Calculations on an In atom (bonded to 4 O; to 5 O without the defect; 3.69 Å from the defect) at interstitial H (charge +1; as a hydroxyl; nearest metals Zn at 2.4 Å, In at 2.6 Å, In at 2.7 Å, Ga at 2.9 Å and In at 3.4 Å) in amorphous InGaZnO4 of low density (5.53 g/cm³) with HSE06 on r²SCAN geometries (remark: such values missed their lab check, which had only other elements; a learned potential made the glass; includes a lasting rearrangement of the glass; the sign means little, as η is near 1) yield a C_Q(¹¹⁵In) of 256 MHz. With LAK on r²SCAN geometries, we obtain for an In atom (bonded to 6 O; 3.46 Å from the defect) at an O vacancy holding one H (charge +1; as H on metal; the missing O was bonded to 1 Ga and 3 Zn; nearest metals Zn at 1.7 Å, Zn at 1.9 Å, Zn at 2.1 Å, Ga at 2.7 Å and In at 3.5 Å) in amorphous multicomponent oxide with In, Ga and Zn cations in a mole ratio of 1:2:1 (remark: such values missed their lab check, which had only other elements; a learned potential made the glass) a C_Q(¹¹⁵In) of 124 MHz.